DFT results

| formula | space group | functional | result |
|---|---|---|---|
| Ti5Rh6Zn | Immm | r²SCAN | states at the Fermi level per eV per atom of its element (Ti 3d) 1.17; states at the Fermi level per eV per atom of its element (Rh 4d) 0.43; states at the Fermi level per eV per atom of its element (Zn 3d) 0.008 |
| Zr2CoAs | Amm2 | r²SCAN | states at the Fermi level per eV per atom of its element (Zr 4d) 0.60; states at the Fermi level per eV per atom of its element (Co 3d) 0.44; states at the Fermi level per eV per atom of its element (As 4s) 0.006; states at the Fermi level per eV per atom of its element (As 4p) 0.032 |
| Ca2Pt6GeP | Pmmn | r²SCAN | states at the Fermi level per eV per atom of its element (Ca 3d) 0.16; states at the Fermi level per eV per atom of its element (Pt 5d) 0.37; states at the Fermi level per eV per atom of its element (Ge 4s) 0.043; states at the Fermi level per eV per atom of its element (Ge 4p) 0.51; states at the Fermi level per eV per atom of its element (P 3p) 0.42 |
| Sc3HfGa4 | Pmma | r²SCAN | states at the Fermi level per eV per atom of its element (Sc 3d) 0.65; states at the Fermi level per eV per atom of its element (Hf 5d) 0.88; states at the Fermi level per eV per atom of its element (Ga 4s) 0.046; states at the Fermi level per eV per atom of its element (Ga 4p) 0.18 |